Task: estimate the r2SCAN+rVV10 result for the reaction O-H* + O-Si(nPr)(OMe)2* → (O)2Si(nPr)(OMe)* + MeOH (later ligand exchange; following O-H* + Si(nPr)(OMe)3 → O-Si(nPr)(OMe)2* + MeOH; the grafted Si is bonded to one O of the surface) on amorphous SiO2 with 4.1 OH groups per square nanometer (surface cell area 1.45 nm²) (remark: one patch of a glass that a learned potential made; the saddle covers only part of the step).
Answer: lower bound on the magnitude of the imaginary frequency at the transition state 739 1/cm

Task: estimate the r2SCAN+rVV10 result for the reaction Si2H6(g) + H* → SiH3* + SiH4(g) (exchange with a surface group; the molecule's Si atom gives one of its own H atoms to the leaving group, and takes the surface's) at a surface Si atom on H/Si(001)-(2×1) with ε∥ = −1.5% (surface cell area 2.29 nm²).
Answer: lower bound on the magnitude of the imaginary frequency at the transition state 56 1/cm

Task: estimate the r2SCAN+rVV10 result for the etch step *Ga + *OH + HF(g) + HF(g) → *Ga-F + HF(g) + H2O(g) (HF turning OH into H2O, with a second HF as the proton's relay) on GaAs(110), with one OH on each top Ga and one H on each top As (surface unit cell of 1.35 nm²) (remark: the surface is metastable, as it has a lower form).
Answer: ν_imag of the transition state (lower bound) 36 1/cm

Q: What does r2SCAN+rVV10 give for the etch step (*N)2(*NH)GeF + HF(g) → (*N)2GeF2···*NH2 (HF adding across the Ge-N back bond (to *NH); Ge in place of the reacting Si atom) on NH2/NH-terminated β-Si3N4(0001) (6.0 NH2/nm², 6.0 NH/nm²) (1.50 nm² supercell) (remark: so low a frequency is only rough)?
A: The transition-state imaginary frequency ν‡ (lower limit) is 166 1/cm.

Q: What does r2SCAN+rVV10 give for the reaction Si3H8(g) + H* → Si2H5* + SiH4(g) (exchange with a surface group; the molecule's Si atom gives one of its own H atoms to the leaving group, and takes the surface's) at a surface Ge atom next to Si on H/Si(001)-(2×1) (surface cell area 2.36 nm²)?
A: The lower bound on the magnitude of the imaginary frequency at the transition state is 107 1/cm.

Task: estimate the r2SCAN+rVV10 result for the reaction C2H3O2* + H2 → AcOH + H* at a full inhibitor layer of acetic acid (bound by AcOH + OH* → C2H3O2* + H2O; 3.9 per nm²) on amorphous Ta2O5 surface bearing 4.7 OH groups per nm² (1.27 nm² surface unit cell) (remark: one patch of a glass that a learned potential made; the reference surface relaxed to a lower form; the slab has a lower form).
Answer: lower bound on ν_imag of the transition state 208 1/cm and zero-point correction to the activation energy measured from the separated reactants 0.14 eV

Task: estimate the r2SCAN+rVV10 result for the etch step (*Ge)(*GeH)2GeH + HF(g) + H2O(g) → (*Ge)(*GeH)GeHF + *GeH2 + H2O(g) (HF breaking the Ge-Ge chain bond, with H2O as the proton's relay) on H-terminated Ge(110) (one H per surface Ge atom) (1.36 nm² supercell).
Answer: transition-state imaginary frequency ν‡ (lower limit) 223 1/cm

Q: What does r2SCAN+rVV10 give for the reaction O-H* + SiHCl3 → O-SiHCl2* + HCl (first ligand exchange) on a-InGaZnO4 slab with a surface OH concentration of 6.9 per nm² (1.16 nm² surface cell) (remark: one patch of a glass that a learned potential made; so low a frequency is only rough)?
A: The transition-state ν_imag (lower bound) is 109 1/cm.